First-principles data

According to r²SCAN+rVV10, C$_{14}$H$_{15}$Cl$_2$HgN$_3$ (No. 2) has a calculated energy band gap of 1.90 eV.

According to DFT (r2SCAN), Ni$_9$Ti$_{10}$Sb$_{10}$ (No. 1) has a calculated energy band gap of 0.00 eV.

According to hybrid DFT (HSE06), Fr2Li2P2S6 (C2/m) has a calculated energy band gap of 3.69 eV.

At the DFT (r2SCAN) level, Al$_7$NiLa$_2$Ge$_4$ (No. 113) shows a calculated energy band gap of 0.00 eV.

According to DFT (r2SCAN), Zr$_3$Sc$_2$C$_4$ (No. 12) has a calculated energy band gap of 0.00 eV.

At the hybrid DFT (HSE06) level, SiBPN$_4$ (No. 146) shows a calculated energy band gap of 5.64 eV.

At the hybrid DFT (HSE06) level, CaGe$_2$VO$_6$ (No. 15) shows a calculated energy band gap of 1.58 eV.

At the DFT (r2SCAN) level, Mg3Rh2Zn4 (C2/m) shows a calculated energy band gap of 0.00 eV.

At the DFT (r2SCAN) level, NaLi2SiF8 (P2/m) shows a calculated energy band gap of 1.86 eV.

According to hybrid DFT (HSE06), Mg3HgO4 (Pmn21) has a calculated energy band gap of 2.57 eV.

At the hybrid DFT (HSE06) level, NiP$_2$S$_6$ (No. 5) shows a calculated energy band gap of 0.99 eV.

According to DFT (r2SCAN), Sr3InRhO6 (R-3c, #167) has a calculated energy band gap of 2.16 eV.